First-principles data

Q: What does r2SCAN+U give for a (101̄4) slab of rhombohedral MgNi₄O₈ in R3̄m, #166 (outermost layer half a plane of Ni, subsurface 2 O, from the bulk band edges)?
A: The electron affinity is 5.53 eV.

Task: estimate the HSE06 result for a (100) slab of cubic ordered In₀.₁₂₅Ga₀.₈₇₅As in F4̄3m, #216 (outermost layer half a plane of Ga, subsurface 4 As, from the bulk band edges).
Answer: electron affinity 3.90 eV

Q: What does r²SCAN give for a (101̄1) slab of trigonal BaCaMgF₆ in P3̄1c, #163 (outermost layer F, subsurface F and Ca, from the bulk band edges)?
A: The electron affinity is 0.71 eV.

Task: estimate the HSE06 result for a (010) slab of triclinic SrCo₂(PO₄)₂ in P1̄, #2 (outermost layer O, subsurface Co, from the bulk band edges).
Answer: electron affinity 2.22 eV

Task: estimate the r2SCAN+U result for a (010) slab of triclinic Fe₁₁O₁₂ in P1̄, #2 (outermost layer Fe₃.₅O₃ (out of Fe₄O₃), subsurface O, from the bulk band edges).
Answer: electron affinity 2.59 eV

Task: estimate the r²SCAN result for a (010) slab of monoclinic Bi₃InMo₂O₁₂ in C2/c, #15 (outermost layer 4 O, subsurface 2 Mo, Bi, 4 O (out of 6 O), 2 O (out of 6 O), 2 Bi, In and 2 O, from the bulk band edges).
Answer: electron affinity 5.38 eV

Q: What does r²SCAN give for the (10-12) surface of BiTiSbO6 in P-31c (ending in 2 O over 2 O and TiSb, from the bulk band edges)?
A: The electron affinity is 4.59 eV.

Task: estimate the r²SCAN result for a (001) slab of tetragonal ordered Cd₀.₂Zn₀.₈Se in I4̄m2, #119 (outermost layer half a plane of Zn, subsurface Se, Zn, Se, Zn, Se and Zn, from the bulk band edges).
Answer: electron affinity 4.07 eV

Task: estimate the r²SCAN result for the (101) surface of CeRhAs in Pnma (ending in As over Rh, from the bulk band edges).
Answer: electron affinity 3.80 eV

Task: estimate the r2SCAN+rVV10 result for a (101) slab of monoclinic C₁₀H₈Cl₂N₂OPb in C2, #5 (outermost layer H, subsurface H and HCl, from the bulk band edges).
Answer: electron affinity 3.39 eV

Task: estimate the HSE06 result for a (001) slab of melilite-type Sr₂MgGe₂O₇ (outermost layer 2 Sr, subsurface 2 O, from the bulk band edges).
Answer: electron affinity -0.90 eV

Q: What does r²SCAN give for a (100) slab of tetragonal ZnBeSe₂ in P4̄m2, #115 (outermost layer ZnSe, subsurface BeSe, from the bulk band edges)?
A: The electron affinity is 2.83 eV.

Q: What does r2SCAN+rVV10 give for the (001) surface of BPS4 in I222 (ending in 2 S over BP, from the bulk band edges)?
A: The electron affinity is 3.86 eV.

Q: What does r²SCAN give for a (0001) slab of rhombohedral GaAlO₃ in R32, #155 (outermost layer Al, subsurface 3 O, from the bulk band edges)?
A: The electron affinity is 1.69 eV.

Task: estimate the HSE06 result for a (112) slab of tetragonal SrCuPS₄ in I4̄, #82 (outermost layer S, subsurface SrCuP, from the bulk band edges).
Answer: electron affinity 3.10 eV

Task: estimate the HSE06 result for a (010) slab of orthorhombic Ba₄MnTaO₈ in Cmmm, #65 (outermost layer Ba₂O₂, subsurface MnTaO₄, from the bulk band edges).
Answer: electron affinity 0.37 eV

Q: What does r2SCAN+rVV10 give for a (100) slab of orthorhombic ordered Mg₀.₅Zn₀.₅Se in Pmc2₁, #26 (outermost layer ZnSe, subsurface MgSe, from the bulk band edges)?
A: The electron affinity is 4.01 eV.

Q: What does r²SCAN give for a (201̄) slab of monoclinic potassium heptafluoroprotactinate(V) in C2/c, #15 (outermost layer half a plane of F, subsurface F, from the bulk band edges)?
A: The electron affinity is 4.05 eV.

Q: What does HSE06 give for a (110) slab of orthorhombic BaGa₂O₃S in Imm2, #44 (outermost layer O, subsurface O and BaGa₂, from the bulk band edges)?
A: The electron affinity is 2.83 eV.

Task: estimate the HSE06 result for a (101) slab of tetragonal In₂TeSe₄ in I4/m, #87 (outermost layer Se, subsurface In, from the bulk band edges).
Answer: electron affinity 4.12 eV

Q: What does r2SCAN+U+rVV10 give for a (001) slab of monoclinic CoW₂Cl₁₀ in Cc, #9 (outermost layer 5 Cl, subsurface CoW₂, from the bulk band edges)?
A: The electron affinity is 6.17 eV.

Q: What does HSE06 give for a (0001) slab of trigonal barium cadmium tantalate in P3̄m1, #164 (outermost layer half a plane of Cd, subsurface Ba, from the bulk band edges)?
A: The electron affinity is -0.38 eV.

Q: What does r²SCAN give for a (112) slab of tetragonal Sr₂Cu₃O₄Br₂ in I4/mmm, #139 (outermost layer Sr, subsurface CuO₂Br₂, from the bulk band edges)?
A: The electron affinity is 3.66 eV.

Q: What does HSE06 give for a (311̄) slab of monoclinic Y₂MgMnO₆ in C2/m, #12 (outermost layer 2 O, subsurface O, from the bulk band edges)?
A: The electron affinity is 3.25 eV.